1. HfO2 (space group P42/nmc), interstitial Co: DFT (r2SCAN) (remark: this charge state isn't settled) distance from the Co atom to its nearest neighbour, O (charge -3) 1.93 Å
2. MgZnO$_{2}$ (space group No. 26), Co replacing Mg, chemically ordered alloy: DD-RSH-CAM distance from the Co atom to its nearest neighbour, O (charge +3) 1.78 Å, displacement of the Co atom from the lattice site (charge +3) 0.02 Å, distance from the Co atom to its nearest neighbour, O (charge +1) 1.86 Å, displacement of the Co atom from the lattice site (charge +1) 0.02 Å, distance from the Co atom to its nearest neighbour, O (charge 0) 1.99 Å, displacement of the Co atom from the lattice site (charge 0) 0.00 Å
3. C-type scandium oxide, Co replacing Sc, Wyckoff 8a site, 6-fold coordinated by O, mean neighbour distance 2.12 Å: DD-RSH-CAM distance from the Co atom to its nearest neighbour, O (charge +4) 1.92 Å, displacement of the Co atom from the lattice site (charge +4) 0.22 Å, distance from the Co atom to its nearest neighbour, O (charge +3) 1.91 Å, displacement of the Co atom from the lattice site (charge +3) 0.20 Å, distance from the Co atom to its nearest neighbour, O (charge +1) 1.97 Å, displacement of the Co atom from the lattice site (charge +1) 0.11 Å